Compound	Space group	System	Functional	Surface energy [J/m2]
BaH2TeO2F4	Pmn21	(100) surface, 16.4 Å film	SevenNet-0 (machine-learned potential)	0.21